Relaxed structures from a DFT study of these cases:
- N on O's site with added H near the interface of amorphous Al2O3 on amorphous InGaZnO4
- N on O's site near the interface of amorphous Al2O3 on amorphous InGaZnO4

They can include metastable forms and reference structures, such as a clean host or a free molecule. Learned potentials proposed many of the starting structures, and made any amorphous part.

A periodic cell (Al52Ga20HIn20NO157Zn20, charge +4, net moment 2 μB), relaxed in r2SCAN:
271
Lattice="11 0 0 0 11 0 0 0 25.6374" pbc="T T T"
O 7.602 9.498 0.22
O 0.296 9.931 0.25
Ga 8.309 3.763 0.316
In 2.599 3.962 0.52
O 5.69 7.177 0.609
Zn 7.018 0.279 0.724
Zn 3.581 0.539 0.692
Ga 5.715 5.308 1.083
O 8.989 5.345 1.072
In 3.588 7.513 1.103
In 9.433 9.101 1.058
O 5.911 3.25 1.186
In 10.972 6.155 1.179
O 1.412 7.733 1.159
O 3.865 5.381 1.376
O 9.109 2.67 1.598
Zn 0.007 2.916 1.65
O 3.354 9.826 1.621
O 3.137 2.207 1.65
O 0.447 0.993 1.755
Zn 1.477 9.659 1.855
O 0.959 4.489 2.19
O 5.837 0.3 2.372
O 8.774 10.651 2.422
O 9.653 7.565 2.542
Ga 5.78 2.136 2.576
O 6.41 5.59 2.868
Zn 8.456 5.848 2.919
Ga 10.352 0.335 3.056
O 4.305 7.71 3.112
Ga 2.847 2.029 3.436
Zn 8.83 2.911 3.48
O 0.382 9.76 3.493
In 4.275 9.896 3.511
O 7.145 2.125 3.838
O 1.023 6.726 3.755
O 4.587 2.72 3.901
Zn 4.96 4.733 3.924
Ga 1.35 4.885 3.981
Ga 10.725 8.021 3.988
In 7.348 10.938 4.106
O 2.946 0.397 4.229
O 9.361 4.576 4.23
Zn 2.844 7.154 4.252
In 6.034 7.344 4.309
O 1.659 3.024 4.369
O 10.103 1.504 4.457
O 6.005 9.411 4.524
O 3.209 5.23 4.614
O 7.947 6.949 4.975
Zn 1.592 10.227 5.006
O 2.936 8.853 5.141
O 8.761 10.059 5.409
Ga 5.725 2.456 5.473
O 6.147 4.273 5.52
Zn 0.125 2.957 5.611
O 10.696 8.194 5.81
O 6.577 0.929 5.949
O 0.85 4.878 5.917
In 8.245 5.033 5.891
O 5.12 6.834 6.189
In 9.757 0.551 6.389
In 2.802 4.057 6.39
O 4.17 2.39 6.644
In 8.66 8.272 6.568
Zn 0.283 6.518 6.673
O 0.803 10.772 6.71
In 3.85 8.264 6.923
O 9.747 2.621 7.014
Zn 2.768 0.895 7.052
O 1.536 2.507 7.165
Zn 5.648 5.329 7.321
O 9.399 6.314 7.3
O 4.145 10.361 7.356
O 1.738 7.616 7.584
In 6.285 10.81 7.63
Ga 0.752 9.211 7.732
O 7.407 4.47 7.763
O 7.043 8.84 7.807
O 8.382 0.445 8.036
O 3.996 4.551 8.164
In 8.042 2.565 8.389
O 10.061 9.018 8.526
Ga 4.352 2.633 8.596
O 6.05 1.861 8.684
In 0.233 3.033 8.697
Zn 8.597 5.564 8.906
O 4.19 8.223 9.028
O 3.276 1.093 9.11
O 1.869 9.704 9.254
Ga 3.817 10.117 9.273
O 9.436 3.872 9.529
O 5.942 5.991 9.538
Zn 2.155 7.619 9.563
In 6.298 8.109 9.605
O 10.854 1.229 9.694
In 9.318 10.885 9.788
O 5.652 10.323 9.912
Zn 1.559 0.484 9.96
O 1.594 3.86 10.05
Ga 4.359 5.19 10.091
Ga 9.914 7.882 10.071
O 8.262 7.035 10.166
O 4.377 3.333 10.421
O 0.398 6.895 10.353
Zn 6.142 1.3 10.559
O 8.105 1.507 10.552
O 3.039 6.373 10.776
O 9.714 9.395 11.148
Ga 2.747 2.927 11.24
Zn 6.998 5.761 11.35
In 9.171 3.01 11.45
In 1.118 5.3 11.549
O 3.434 9.283 11.524
O 2.105 1.263 11.65
O 5.153 5.687 12.042
Ga 4.256 7.346 11.958
O 5.989 8.241 11.957
Zn 5.126 10.211 12.048
O 5.277 1.143 12.223
O 8.023 4.498 12.324
O 10.896 3.46 12.352
O 2.629 4.084 12.671
Ga 2.327 9.137 12.995
Ga 9.963 9.38 12.967
Ga 1.073 1.041 13.091
O 10.346 0.22 13.215
Zn 4.323 4.557 13.422
O 0.583 8.447 13.374
O 0.439 5.672 13.54
O 3.361 7.672 13.535
Ga 6.041 1.757 13.74
Ga 6.791 8.472 13.71
O 8.592 8.484 13.725
O 7.893 2.065 13.809
O 6.03 10.143 13.945
O 1.993 10.683 13.931
O 5.899 3.602 14.025
Al 7.712 3.999 14
Al 0.13 4.002 14.066
O 0.777 2.275 14.404
Al 0.661 7.065 14.547
In 9.651 1.482 14.747
O 9.468 3.732 14.861
O 7.508 5.565 14.956
O 5.856 7.641 15.245
O 4.194 5.727 15.26
Al 3.767 7.561 15.333
O 5.192 1.264 15.37
O 3.61 9.457 15.377
Al 5.101 10.473 15.38
O 2.053 6.841 15.586
O 10.345 7.208 15.701
Al 2.123 10.392 15.698
O 3.127 3.405 15.77
Al 5.882 5.718 15.799
O 0.751 4.261 15.913
O 9.189 10.517 15.943
Al 2.536 5.107 16.009
Al 8.73 6.46 15.952
Al 1.506 2.538 16.098
O 2.291 0.987 16.342
Al 4.656 2.722 16.368
O 0.654 9.575 16.357
O 8.319 8.13 16.503
Al 10.004 8.782 16.551
N 8.193 10.905 16.594
O 10.583 1.909 16.656
Al 9.867 3.623 16.724
O 5.799 4.078 16.699
O 5.657 9.746 16.886
Al 6.627 8.21 16.968
O 8.953 5.134 17.14
O 8.07 2.771 17.232
O 3.981 7.647 17.312
O 6.655 6.343 17.386
Al 7.292 4.366 17.606
O 2.538 5.249 17.789
O 2.852 10.198 17.794
Al 7.813 1.234 17.941
O 4.364 1.96 17.94
Al 4.292 9.264 17.924
O 1.643 2.639 18.056
Al 1.165 9.613 18.119
Al 2.745 1.088 18.172
Al 2.793 6.871 18.385
O 10.19 9.107 18.432
O 10.361 3.54 18.52
Al 0.039 1.867 18.619
O 1.402 7.948 18.57
O 6.483 0.516 18.714
Al 1.261 4.346 18.697
O 0.832 0.219 18.799
O 6.812 8.482 18.754
O 0.171 5.736 18.885
O 9.277 0.977 19.081
Al 7.254 6.764 19.171
O 7.553 4.726 19.324
Al 9.498 5.05 19.27
O 9.01 6.846 19.335
Al 10.773 7.389 19.311
Al 5.122 1.514 19.538
O 4.602 9.308 19.687
Al 9.518 10.159 19.72
O 3.356 0.892 19.917
H 9.087 1.41 19.944
Al 6.397 9.916 19.88
O 3.501 6.728 19.99
O 0.5 1.947 20.427
O 1.944 4.255 20.37
O 5.997 6.359 20.356
O 6.055 2.785 20.461
O 8.031 10.181 20.548
Al 1.024 0.222 20.725
Al 6.184 4.605 20.829
Al 4.902 7.725 20.824
O 2.078 9.759 20.796
O 5.581 0.334 20.918
O 9.834 4.708 20.974
O 0.15 7.491 21.018
Al 3.782 10.433 21.006
Al 3.005 5.478 21.126
O 10.505 10.357 21.081
Al 1.344 3.011 21.512
O 6.27 8.757 21.477
O 4.425 4.544 21.644
Al 1.704 8.2 21.804
Al 6.619 1.642 21.871
Al 0.11 5.792 21.88
O 3.645 8.331 22.018
O 8.32 2.305 22.212
O 1.875 6.316 22.187
Al 7.621 9.612 22.21
O 7.228 4.852 22.314
Al 8.912 4.228 22.427
O 1.038 0.501 22.515
O 2.731 2.467 22.518
O 0.506 4.015 22.661
O 3.887 10.947 22.792
Al 10.654 10.259 22.909
O 7.003 0.103 23.032
Al 4.176 3.374 22.956
O 9.117 9.089 23.003
O 5.642 2.405 23.149
O 9.805 5.955 23.105
Al 2.495 0.874 23.335
O 0.821 8.892 23.287
O 5.055 6.478 23.46
Al 6.594 5.784 23.706
Al 4.168 7.937 23.654
Al 9.299 7.472 23.796
Al 5.367 10.849 23.793
Al 8.754 1.741 23.876
O 10.045 0.546 24.181
O 9.351 3.549 24.181
O 7.592 7.194 24.19
O 5.385 9.139 24.262
Al 0.137 3.951 24.357
O 4.094 3.501 24.712
O 2.853 8.04 24.783
O 2.17 0.538 24.985
Al 5.75 2.663 25.045
Al 1.076 8.409 25.036
O 6.705 4.628 25.085
O 7.543 1.975 25.173
O 1.027 5.172 25.229
O 10.304 7.677 25.238
Al 6.582 8.245 25.221
O 5.234 0.835 25.267
O 0.616 2.591 25.357
Al 0.474 0.762 25.531

A periodic cell (Al52Ga20HIn20NO157Zn20, charge +3, net moment 1 μB), relaxed in r2SCAN:
271
Lattice="11 0 0 0 11 0 0 0 25.6374" pbc="T T T"
O 7.615 9.502 0.238
Ga 8.348 3.778 0.318
O 0.323 9.941 0.26
In 2.626 3.969 0.504
Zn 7.025 0.286 0.717
Zn 3.602 0.549 0.697
O 5.734 7.192 0.664
Ga 5.738 5.311 1.091
O 9.014 5.356 1.101
In 3.618 7.518 1.107
In 9.452 9.115 1.058
O 5.906 3.259 1.193
In 10.994 6.167 1.19
O 1.439 7.741 1.18
O 3.885 5.387 1.382
O 9.137 2.683 1.61
Zn 0.036 2.928 1.643
O 3.374 9.838 1.634
O 3.146 2.218 1.654
O 0.47 1.004 1.758
Zn 1.497 9.669 1.862
O 0.975 4.5 2.204
O 5.853 0.307 2.382
O 8.795 10.662 2.432
Ga 5.797 2.145 2.582
O 9.655 7.587 2.56
O 6.422 5.584 2.891
Zn 8.473 5.862 2.937
Ga 10.37 0.354 3.055
O 4.309 7.713 3.125
Ga 2.854 2.038 3.436
Zn 8.842 2.925 3.483
O 0.395 9.774 3.502
In 4.291 9.903 3.519
O 7.16 2.135 3.845
O 1.014 6.734 3.776
O 4.595 2.724 3.903
Zn 4.959 4.735 3.932
Ga 1.353 4.89 3.99
Ga 10.727 8.042 4.001
In 7.36 10.942 4.1
O 2.959 0.406 4.231
Zn 2.838 7.162 4.243
O 9.366 4.58 4.255
In 6.037 7.338 4.315
O 1.673 3.027 4.389
O 10.117 1.513 4.467
O 6.023 9.405 4.521
O 3.209 5.239 4.623
O 7.948 6.946 4.994
Zn 1.606 10.242 5.007
O 2.935 8.855 5.145
O 8.761 10.065 5.421
Ga 5.714 2.454 5.481
O 6.138 4.269 5.542
Zn 0.118 2.97 5.625
O 10.69 8.204 5.827
O 6.55 0.913 5.931
O 0.845 4.882 5.918
In 8.236 5.027 5.908
O 5.129 6.834 6.204
In 9.757 0.562 6.394
In 2.792 4.052 6.392
O 4.151 2.378 6.642
In 8.651 8.274 6.577
Zn 0.269 6.515 6.675
O 0.806 10.775 6.71
In 3.837 8.248 6.925
O 9.736 2.628 7.029
Zn 2.74 0.896 7.054
O 1.517 2.515 7.181
O 9.396 6.314 7.321
O 4.136 10.351 7.341
Zn 5.643 5.329 7.351
O 1.725 7.612 7.582
In 6.272 10.808 7.621
Ga 0.739 9.209 7.722
O 7.409 4.466 7.779
O 7.038 8.844 7.819
O 8.364 0.447 8.024
O 3.977 4.541 8.16
In 8.035 2.563 8.415
O 10.051 9.021 8.533
Ga 4.333 2.625 8.593
O 6.035 1.858 8.67
In 0.216 3.02 8.731
Zn 8.609 5.537 8.929
O 4.176 8.223 9.031
O 3.26 1.078 9.099
Ga 3.806 10.117 9.247
O 1.86 9.691 9.255
O 5.91 5.971 9.524
O 9.417 3.844 9.58
Zn 2.111 7.616 9.562
In 6.277 8.091 9.603
O 10.859 1.178 9.654
In 9.296 10.881 9.774
O 5.626 10.327 9.909
Zn 1.564 0.466 9.989
O 1.581 3.854 10.064
Ga 4.327 5.177 10.1
Ga 9.877 7.867 10.061
O 8.23 7.024 10.156
O 4.358 3.317 10.412
O 0.359 6.892 10.364
Zn 6.121 1.296 10.545
O 8.087 1.499 10.543
O 2.991 6.362 10.742
O 9.619 9.377 11.145
Ga 2.739 2.931 11.263
Zn 6.941 5.726 11.347
In 9.111 2.981 11.534
In 1.081 5.285 11.572
O 3.402 9.276 11.579
O 2.095 1.265 11.665
Ga 4.178 7.336 11.937
O 5.939 8.217 11.901
O 5.092 5.676 12.014
Zn 5.088 10.231 12.027
O 5.266 1.156 12.211
O 8.03 4.554 12.348
O 10.878 3.437 12.357
O 2.622 4.101 12.671
Ga 10.034 9.463 12.913
Ga 1.036 1.08 13.1
Ga 2.313 9.127 13.073
O 10.286 0.274 13.164
O 0.518 8.435 13.387
Zn 4.292 4.6 13.488
O 0.367 5.66 13.537
O 3.226 7.557 13.497
O 8.521 8.48 13.604
Ga 6.043 1.819 13.709
O 7.907 2.081 13.736
Ga 6.588 8.378 13.689
O 6.024 10.115 13.911
O 1.885 10.68 13.946
O 5.914 3.647 13.998
Al 7.722 4.056 14.04
Al 0.083 3.984 14.093
H 8.925 7.899 14.279
O 0.751 2.279 14.415
Al 0.578 7.032 14.578
In 9.583 1.434 14.838
O 9.433 3.716 14.877
O 7.505 5.602 14.996
O 5.668 7.514 15.014
O 3.566 9.432 15.242
O 5.144 1.286 15.29
O 4.125 5.666 15.302
Al 3.732 7.507 15.297
Al 5.019 10.502 15.29
O 1.978 6.819 15.598
O 10.149 7.274 15.595
Al 2.115 10.374 15.722
O 3.086 3.375 15.781
Al 5.85 5.788 15.839
O 0.726 4.266 15.909
O 9.23 10.54 15.924
Al 2.482 5.074 16.031
Al 1.463 2.511 16.134
Al 8.511 6.479 16.232
O 2.29 0.968 16.343
Al 4.629 2.721 16.37
O 0.672 9.537 16.361
O 8.274 8.229 16.509
Al 9.994 8.877 16.545
O 10.622 1.937 16.644
O 5.77 4.079 16.704
N 8.149 10.817 16.701
Al 9.87 3.611 16.751
O 5.543 9.836 16.829
O 8.094 2.792 17.211
O 9.025 5.114 17.223
Al 7.139 9.297 17.221
O 3.935 7.6 17.274
O 6.834 6.244 17.362
Al 7.277 4.348 17.628
O 2.871 10.134 17.736
O 2.497 5.22 17.805
O 4.373 1.918 17.922
Al 4.304 9.182 17.914
Al 7.963 1.241 17.965
O 1.633 2.611 18.074
Al 1.167 9.594 18.13
Al 2.723 1.059 18.185
Al 2.762 6.843 18.378
O 10.203 9.125 18.452
O 10.398 3.535 18.553
O 1.401 7.941 18.604
O 6.563 0.503 18.716
Al 10.975 1.815 18.678
Al 1.224 4.309 18.726
O 0.952 0.213 18.82
O 6.925 8.646 18.806
O 9.4 0.883 18.897
O 0.178 5.745 18.952
Al 7.253 6.854 19.062
Al 9.489 5.041 19.266
O 8.996 6.854 19.287
Al 10.753 7.415 19.331
O 7.56 4.67 19.357
Al 5.162 1.511 19.507
O 4.649 9.298 19.684
Al 9.533 10.326 19.716
O 3.405 0.871 19.91
O 3.517 6.731 19.971
Al 6.434 9.99 19.988
O 6.034 6.419 20.283
O 1.97 4.242 20.381
O 0.553 1.925 20.457
O 6.045 2.794 20.469
O 8.076 10.237 20.628
Al 1.063 0.209 20.738
Al 6.243 4.637 20.779
Al 4.918 7.742 20.811
O 2.127 9.747 20.83
O 5.605 0.359 20.937
O 9.824 4.737 20.988
O 0.139 7.498 21.046
Al 3.81 10.445 21.002
Al 3.02 5.482 21.108
O 10.56 10.325 21.084
Al 1.375 3.005 21.523
O 6.288 8.786 21.519
O 4.465 4.593 21.645
Al 1.715 8.187 21.808
Al 6.657 1.676 21.863
Al 0.112 5.793 21.867
O 3.675 8.284 22.031
O 1.884 6.308 22.175
Al 7.67 9.627 22.247
O 8.32 2.357 22.275
O 7.244 4.886 22.307
Al 8.915 4.207 22.425
O 1.076 0.486 22.539
O 2.772 2.472 22.526
O 0.517 4.003 22.663
O 3.919 10.936 22.798
Al 4.217 3.399 22.94
Al 10.688 10.255 22.901
O 9.153 9.094 23.048
O 7.039 0.12 23.065
O 9.851 5.947 23.146
O 5.67 2.416 23.157
Al 2.535 0.877 23.34
O 0.848 8.882 23.304
O 5.084 6.475 23.562
Al 6.631 5.785 23.719
Al 4.195 7.937 23.669
Al 9.338 7.469 23.812
Al 5.399 10.853 23.795
Al 8.765 1.742 23.899
O 10.071 0.558 24.195
O 9.372 3.56 24.222
O 7.629 7.195 24.213
O 5.406 9.145 24.287
Al 0.154 3.974 24.355
O 4.124 3.521 24.705
O 2.88 8.05 24.802
O 2.2 0.552 24.992
Al 5.771 2.672 25.045
Al 1.102 8.415 25.047
O 6.744 4.631 25.104
O 7.56 1.978 25.205
O 1.052 5.185 25.242
Al 6.603 8.24 25.233
O 5.25 0.843 25.272
O 10.331 7.682 25.266
O 0.65 2.611 25.361
Al 0.499 0.776 25.521

A periodic cell (Al52Ga20HIn20NO157Zn20, charge +3, net moment 1 μB), relaxed in r2SCAN:
271
Lattice="11 0 0 0 11 0 0 0 25.6374" pbc="T T T"
O 7.62 9.502 0.238
Ga 8.353 3.777 0.318
O 0.329 9.94 0.26
In 2.631 3.965 0.503
Zn 7.033 0.285 0.725
Zn 3.61 0.545 0.701
O 5.737 7.19 0.663
Ga 5.741 5.309 1.091
O 9.017 5.356 1.102
In 3.622 7.516 1.107
In 9.456 9.115 1.058
O 5.91 3.258 1.193
In 10.997 6.167 1.192
O 1.444 7.739 1.182
O 3.888 5.385 1.383
O 9.14 2.683 1.613
Zn 0.038 2.928 1.643
O 3.372 9.837 1.639
O 3.151 2.216 1.658
O 0.471 1.003 1.76
Zn 1.495 9.666 1.867
O 0.975 4.5 2.206
O 5.848 0.307 2.384
O 8.789 10.666 2.43
Ga 5.789 2.144 2.582
O 9.649 7.589 2.562
O 6.42 5.584 2.893
Zn 8.469 5.861 2.936
Ga 10.364 0.357 3.054
O 4.305 7.711 3.128
Ga 2.848 2.037 3.439
Zn 8.836 2.924 3.484
O 0.385 9.773 3.503
In 4.283 9.902 3.527
O 7.153 2.135 3.845
O 1 6.733 3.779
O 4.59 2.724 3.905
Zn 4.952 4.736 3.931
Ga 1.341 4.888 3.993
Ga 10.715 8.043 4.008
In 7.353 10.943 4.102
O 2.951 0.406 4.24
Zn 2.827 7.159 4.235
O 9.359 4.581 4.257
In 6.031 7.338 4.318
O 1.665 3.024 4.39
O 10.107 1.51 4.47
O 6.015 9.406 4.526
O 3.2 5.238 4.621
O 7.941 6.947 4.999
Zn 1.593 10.241 5.01
O 2.92 8.851 5.141
O 8.748 10.059 5.425
Ga 5.711 2.457 5.483
O 6.13 4.272 5.541
Zn 0.111 2.963 5.629
O 10.678 8.204 5.836
O 6.556 0.921 5.939
O 0.834 4.879 5.918
In 8.227 5.025 5.909
O 5.122 6.834 6.205
In 9.741 0.558 6.398
In 2.783 4.051 6.39
O 4.144 2.377 6.639
In 8.636 8.27 6.584
Zn 0.257 6.51 6.679
O 0.788 10.772 6.711
In 3.82 8.242 6.921
Zn 2.732 0.897 7.041
O 9.729 2.62 7.035
O 1.507 2.513 7.181
O 9.385 6.312 7.327
O 4.129 10.35 7.325
Zn 5.636 5.329 7.356
O 1.708 7.609 7.586
In 6.265 10.81 7.623
Ga 0.718 9.206 7.724
O 7.402 4.458 7.78
O 7.028 8.845 7.828
O 8.36 0.438 8.039
O 3.963 4.539 8.154
In 8.029 2.555 8.42
Ga 4.321 2.623 8.591
O 10.04 9.019 8.561
O 6.026 1.858 8.671
In 0.209 3.009 8.738
Zn 8.6 5.529 8.932
O 4.158 8.225 9.025
O 3.243 1.077 9.087
O 1.847 9.695 9.245
Ga 3.79 10.121 9.224
O 5.892 5.967 9.514
O 9.409 3.835 9.582
Zn 2.093 7.624 9.567
In 6.256 8.088 9.604
O 10.844 1.173 9.679
In 9.286 10.865 9.797
O 5.593 10.337 9.911
Zn 1.556 0.464 9.993
O 1.565 3.855 10.072
Ga 4.308 5.175 10.091
Ga 9.857 7.859 10.085
O 8.213 7.01 10.164
O 4.34 3.318 10.405
O 0.349 6.899 10.388
Zn 6.114 1.295 10.547
O 8.077 1.488 10.553
O 2.973 6.357 10.734
O 9.57 9.352 11.186
Ga 2.728 2.935 11.271
Zn 6.923 5.707 11.343
In 9.111 2.97 11.536
In 1.063 5.285 11.586
O 3.346 9.266 11.574
O 2.092 1.264 11.667
Ga 4.149 7.33 11.925
O 5.9 8.214 11.86
O 5.076 5.673 12.007
Zn 4.986 10.277 12.014
O 5.232 1.196 12.202
O 8.017 4.536 12.342
O 10.874 3.44 12.362
O 2.612 4.107 12.678
Ga 9.985 9.45 12.958
Ga 1.029 1.07 13.1
Ga 2.267 9.1 13.076
O 10.282 0.267 13.175
O 0.476 8.429 13.441
Zn 4.29 4.601 13.491
O 3.22 7.558 13.498
O 0.351 5.662 13.56
Ga 6.507 8.403 13.632
Ga 6.03 1.819 13.707
O 7.897 2.071 13.745
O 8.424 8.63 13.718
O 5.916 10.132 13.865
O 1.884 10.67 13.942
O 5.91 3.646 14.002
Al 7.72 4.046 14.039
Al 0.088 3.978 14.1
O 0.762 2.274 14.416
Al 0.558 7.017 14.628
H 8.519 8.535 14.696
In 9.583 1.434 14.844
O 9.438 3.702 14.878
O 7.517 5.589 14.994
O 5.663 7.521 14.993
O 5.145 1.293 15.297
O 4.139 5.664 15.303
Al 3.733 7.503 15.298
O 3.551 9.423 15.27
Al 4.987 10.513 15.292
O 1.995 6.81 15.601
Al 2.108 10.378 15.714
O 3.096 3.373 15.784
Al 5.868 5.798 15.831
O 10.229 7.23 15.764
O 0.734 4.258 15.915
O 9.275 10.54 15.949
Al 2.496 5.071 16.035
Al 1.475 2.505 16.136
Al 8.551 6.472 16.203
O 2.307 0.962 16.346
Al 4.643 2.731 16.375
O 8.268 8.257 16.373
O 0.699 9.54 16.39
O 10.636 1.932 16.648
Al 10.041 8.861 16.592
O 5.781 4.091 16.71
N 8.181 10.812 16.711
Al 9.884 3.604 16.753
O 5.558 9.838 16.812
O 8.102 2.784 17.209
O 9.03 5.101 17.219
Al 7.152 9.292 17.19
O 6.862 6.266 17.345
O 3.952 7.597 17.279
Al 7.296 4.35 17.617
O 2.511 5.216 17.809
O 2.903 10.147 17.77
O 4.388 1.926 17.928
Al 4.327 9.181 17.909
Al 7.976 1.237 17.969
O 1.647 2.606 18.077
Al 2.744 1.061 18.191
Al 1.211 9.597 18.151
Al 2.778 6.84 18.381
O 10.205 9.116 18.464
O 10.41 3.531 18.555
O 1.415 7.937 18.61
O 6.573 0.5 18.714
Al 10.988 1.812 18.681
Al 1.24 4.304 18.729
O 0.961 0.211 18.829
O 6.965 8.647 18.779
O 9.412 0.883 18.904
O 0.195 5.738 18.962
Al 7.268 6.846 19.053
O 7.567 4.676 19.349
Al 9.503 5.037 19.261
O 9.012 6.851 19.269
Al 10.768 7.407 19.331
Al 5.177 1.511 19.51
O 4.677 9.29 19.68
Al 9.546 10.326 19.721
O 3.421 0.875 19.919
O 3.53 6.729 19.976
Al 6.454 9.986 19.978
O 6.047 6.42 20.275
O 1.985 4.238 20.384
O 0.563 1.924 20.462
O 6.062 2.792 20.471
O 8.089 10.237 20.63
Al 1.074 0.209 20.743
Al 6.255 4.637 20.775
Al 4.933 7.739 20.812
O 2.14 9.746 20.824
O 5.622 0.353 20.937
O 9.828 4.739 20.988
O 0.146 7.498 21.046
Al 3.827 10.442 21.001
Al 3.032 5.48 21.11
O 10.572 10.322 21.088
Al 1.385 3.004 21.526
O 6.308 8.779 21.513
O 4.477 4.591 21.645
Al 1.725 8.186 21.806
Al 6.669 1.673 21.864
Al 0.12 5.792 21.866
O 3.688 8.29 22.029
O 1.894 6.308 22.174
Al 7.681 9.626 22.247
O 8.331 2.356 22.277
O 7.253 4.886 22.306
Al 8.924 4.206 22.426
O 1.089 0.481 22.544
O 2.781 2.472 22.532
O 0.524 4.003 22.663
O 3.931 10.937 22.799
Al 4.228 3.397 22.94
Al 10.698 10.253 22.904
O 7.051 0.119 23.068
O 9.86 5.946 23.147
O 9.163 9.093 23.05
O 5.679 2.411 23.159
Al 2.547 0.876 23.342
O 0.858 8.879 23.305
O 5.092 6.477 23.556
Al 6.638 5.784 23.717
Al 4.203 7.939 23.668
Al 9.345 7.467 23.813
Al 5.41 10.854 23.798
Al 8.773 1.74 23.901
O 10.08 0.558 24.197
O 9.379 3.559 24.224
O 7.636 7.192 24.214
O 5.414 9.144 24.286
Al 0.161 3.975 24.356
O 4.132 3.52 24.706
O 2.888 8.049 24.802
O 2.208 0.551 24.995
Al 5.778 2.67 25.046
Al 1.109 8.413 25.048
O 6.749 4.63 25.104
O 7.568 1.977 25.207
O 1.058 5.186 25.244
Al 6.61 8.238 25.233
O 5.258 0.841 25.276
O 10.337 7.681 25.268
O 0.658 2.611 25.363
Al 0.507 0.775 25.523
